First-principles data

Calculations on Ca9Ag18Cd2Ga16 (I4mm) (close pair) with GGA-PBEsol (remark: doubtful) yield an interaction energy of the pair (negative for attraction) of -0.040 eV.